DFT results

Calculations on cobalt platinum boride (CoPtB) (Ima2) (in the CoNiB lattice) with PBEsol yield an average distance from each atom to its closest neighbor of 2.055 Å and an avg. NN distance at the Pt site (15 neighbors) of 2.436 Å. With LDA, we obtain for TeSe (P3_221) (+1.6% (0001) biaxial strain) (remark: without LO-TO splitting) an ω_max(Γ) of 181 cm-1. Calculations on GeBi2Sb2Se7 (P3m1) with LDA (remark: doubtful: the gap is so narrow that the bands may be crossed or inverted) yield a calculated Eg of 0.03 eV. Calculations on HfSi3O8 (C222) with PBEsol yield a softest optical mode frequency at q = 0 (negative if unstable) of 134.3 cm-1, an average high-frequency dielectric constant of 3.654 and a n∞ (orientational average) of 1.912.